Calculated properties

Compound; System; Functional; Remark; Areal density of contacts from the film's Hf to the electrode's Mo [per nm²]; Shortest length of contacts from the film's Hf to the electrode's Mo [Å]; Mean length of contacts from the film's Hf to the electrode's Mo [Å]
ferroelectric Pca2_1 Hf₀.₅Zr₀.₅O₂(001) film sandwiched between Mo(110) electrodes under short-circuit conditions; 8 cation planes thick, ordered alloy, bcc Mo strained to fit the film, abrupt single-domain model, polarization counted from cubic fluorite, with 1/6 O added for each outermost cation at its top interface, polarized away from the top interface, at the interface that the polarization points toward; r²SCAN+rVV10; not checked against measurements; 13.9; 2.80; 3.26